Simulation summary

[r²SCAN-D4/SMD//B3LYP-D4 with no outer waters] aqueous conversion of [Sn(H2PO4)(H2O)4]⁺ (roughly square pyramidal, singlet, ligand bound by 1 phosphoryl O, protonated at phosphoryl O ×2) to [Sn(H2PO4)(H2O)3]⁺ (seesaw, singlet, ligand bound by 1 phosphoryl O, protonated at phosphoryl O ×2), balanced by liquid water; ligand, in any protonation state: phosphate (remark: not checked against measurements): standard ΔG at 25 °C = -5.4 kJ/mol
[DFT-r2SCAN] a-InGaZnO₄ (cooling rate 3 K/ps), In atom (neighbours O at 2.14, 2.15, 2.18, 2.22, 2.31 and 2.52 Å; nearest metal Zn at 3.03 Å; 2.76 Å from the defect) at interstitial H (charge 0; as H on metal; nearest metals In at 2.0 Å, Ga at 2.1 Å, Ga at 2.7 Å, Ga at 2.7 Å and In at 2.8 Å) (remark: a learned potential made the glass; the structure isn't a minimum in HSE06; this form is never the stable one in HSE06): spin-up minus spin-down s-electron count in the atomic PAW sphere = -0.002 electrons, α minus β p-electron population in the atom's PAW sphere = -0.002 electrons, on-site d spin population (PAW sphere) = 0.000 electrons
[r²SCAN+rVV10] tellurium-alloyed rutile TiO₂ containing 3 Te in place of Ti per 8 formula units, one SQS supercell relaxed to zero stress, C2 symmetry (remark: not checked against measurements): oxygen character of the valence-band-edge states = 0.66, tellurium character of the valence-band-edge states = 0.24, titanium character of the valence-band-edge states = 0.10, CBM Ti fraction = 0.89, CBM O fraction = 0.07
[r²SCAN molecular dynamics] copper (111) (clean starting surface, added chlorine coverage 1.5 nm⁻²), recoil ejection of Cl from the surface, momentum imparted along the outward normal to the topmost atom, Cl, held to the surface by 3 Cl-Cu bonds, 0.66 nm² surface cell at 0 K (remark: not checked against measurements): residual outward E_k of escaped Cl (est., E_recoil = 3.672 eV) = 0.10 eV, residual outward E_k of escaped Cl (est., E_recoil = 5.158 eV) = 1.63 eV